Calculated properties

the reaction MoCp2Cl* → MoCp2* + Cl* on Mo(110) / RPBE//rev-vdW-DF2 (remark: an adsorbate's ring lies on the surface, and has nearly left its metal) / activation barrier relative to the adsorbed reactant 0.05 eV
bare tetragonal SrTiO3(001), TiO2-ended, ordered monolayer of the phosphonic acid C18H39O3P (R-PO(OH)2 → RPO3H* + H*, R = octadecyl, H* on a surface anion), 4.95 molecules per nm², 3 per cell / BEEF-vdW on rev-vdW-DF2 geometries (remark: not checked against measurements) / grafting energy per molecule from the vapour onto the ungrafted surface (favourable when negative) -2.95 eV
clean (111) surface of iridium, N atom (bonded to 2 C and Zr; one of 2 alike) of intact adsorbed Zr(NEtMe)4, coverage 0.63 per nm² / PBEsol ΔSCF on r2SCAN+rVV10 geometries (remark: its lab check passed, but had no case like this) / N 1s binding energy (referenced to the Fermi level, calibrated to one measured line) 397.51 eV
reaction Pt(CH3)2(CO)2(g) + chd(g) → Pt(s) + C6H6(g) + 2 CO(g) + 2 CH4(g), chd: 1,3-cyclohexadiene / CCSD(T) with measured sublimation enthalpies / 298 K reaction enthalpy -1.66 eV
reaction Me-amd* → CH3NC(CH3)NCH2* + H* on Al-terminated Ni2Al3(10-11), Me-amd: N,N'-dimethylacetamidinate / optB88-vdW//rev-vdW-DF2 (remark: not checked against measurements) / energy change of the surface reaction, each species adsorbed on its own -0.27 eV
C (Fd-3m), beryllium-beryllium pair (BeC–BeC), charge +1, spin 1/2, about Cs symmetry, nucleus: C with 4 C at 1.51 to 1.56 Å, 1.51 Å from the atom with the most spin / r2SCAN on HSE06 geometries / net spin within the atom's Voronoi cell -0.001 electrons
rearranged form of amorphous HfO2 with F, then modified (added HF: 1.7 per nm²), recoil ejection of HfF5 from the surface, kick along the outward normal to the group HfF5 as a whole with ligands that it shared with its neighbours, which has 1 Hf-O and 4 F-Hf bonds to the surface and whose Hf lies 1.84 Å below the highest atom, 1.19 nm² cell at 0 K / r2SCAN+rVV10 on r2SCAN geometries (remark: not checked against measurements; a learned potential made the glass) / rigid separation energy of neutral HfF5 from the surface (no atoms relaxed) 14.66 eV
Ti2AlC (P63/mmc), mode I cleavage on (11-20), MAX-phase structure, cut between atomic planes 1.53 Å apart, with Ti, Al and C outermost on both sides / r2SCAN+rVV10 on r2SCAN geometries (remark: not checked against measurements; may depend on the slab's thickness; r2SCAN probably overstates the clean faces' magnetism) / work of cleavage into two relaxed (1×1) surfaces 5.44 J/m²
MgO, gallium-titanium pair (GaMg–TiMg), in its lowest form at each charge / DD-r2SCAN (remark: the supercell may bias an open shell's anisotropy; not checked against measurements) / min. slope of formation energy vs. (001) biaxial tensile strain across orientational variants of the defect, q = +1, EF = VBM -63 meV/% / (dE_f/dε_∥)_max over orientations, (001) biaxial strain, tension positive, q = +1, EF = E_VBM -50 meV/% / dE_f/dε for uniaxial stress ∥ [110] (ε > 0 in tension, q = +1, EF = E_VBM, min. over orientations) -41 meV/% / max. dE_f/dε over orientations (uniaxial stress ∥ [110], tensile ε > 0, q = +1, EF = E_VBM) -18 meV/%
GaN, calcium-iron pair (CaGa–FeGa), charge +1, spin 5/2, about Cs symmetry, nucleus: Ga with 4 N at 1.91 to 1.96 Å, 3.23 Å from the atom with the most spin, mean of 2 alike / PBEsol on HSE06 geometries (remark: the ground state is unsure; not a gapped ground state in this method; the isotropic part lacks core polarization) / Fermi contact term for ⁶⁹Ga 12.7 MHz / b(⁶⁹Ga) (axial hf term, A∥ = a + 2b) 2.25 MHz
hydroxylated α-cristobalite SiO2(101) (single silanols, 4.9 OH/nm²), loss peak (mostly the O-H stretch of OH bonded to Ru and Si) in the infrared difference spectrum (after less before, reacting groups only, field normal to the surface, 20 cm-1 line width) of the step O-Ru(C5H5)* + H2O → O-Ru(OH)* + CpH (earlier: RuCp2 binds at O-H and loses Cp as CpH), 1.6 nm² cell / r2SCAN+rVV10 (remark: not checked against measurements; the product may have lower forms) / IIR lost per cell (one line of equal height) 6.2 km/mol
adsorbed Co(CH3N(CH3)CH2CHN(CH3)CH3)Cl2 on the (0001) surface of cobalt / RPBE//rev-vdW-DF2 (remark: the same calculation in rev-vdW-DF2 missed its lab check; some starts fell apart, so it may be short-lived) / formation energy with Co(s), CH4(g), NH3(g), HCl(g) and H2(g) as reference species 7.81 eV
(2×1)-reconstructed Si(100) surface with each dimer atom capped by one F, Ru atom (in O2Ru; bonded to 2 O, and to 2 Si of the surface) of reacted RuO4 (split into O2Ru (on Si) and 2 × O (on Si)), coverage 0.85 per nm² / HSE06 ΔSCF on r2SCAN+rVV10 geometries (remark: not checked against measurements; other products may be lower; less sure, as electrons probably drifted into a level that the hole pulls down; less sure for a transition metal in a compound) / Ru 3d5/2 chemical shift referenced to the ruthenium atom bonded to 4 O in the free RuO4 molecule -7.54 eV
AlN, silicon-titanium pair (SiAl–TiAl), charge 0, spin 1, about C1 symmetry, nucleus: Al with 4 N at 1.84 to 1.90 Å, 3.16 Å from the atom with the most spin / DD-PBE0 on HSE06 geometries (remark: the isotropic part lacks core polarization) / ²⁷Al Fermi contact coupling A_iso 10.7 MHz / ²⁷Al dipolar hyperfine coupling b (A∥ = a_iso + 2b) 0.77 MHz
NH2 adsorbed on chlorinated α-Al2O3(0001) bearing 5.1 terminal Cl and 5.1 bridging OH per nm², coverage 0.73 per nm², intact / RPBE-D3//r2SCAN+rVV10 (remark: not checked against measurements; at best metastable, as a reacted form is lower in r2SCAN+rVV10) / adsorbate binding energy Eb (more negative = stronger binding) -1.20 eV
NiAl (Pm-3m), in shear on (001) along [100], other stresses relaxed / DFT-PBEsol / shear stress (true) at 1.4% applied shear strain 1.74 GPa / shear stress (true) at 3.5% applied shear strain 4.35 GPa / shear stress (true) at 7% applied shear strain 8.63 GPa / shear stress (true) at 10.5% applied shear strain 12.5 GPa / shear stress (true) at 14% applied shear strain 15.8 GPa / shear stress (true) at 17.5% applied shear strain 18.4 GPa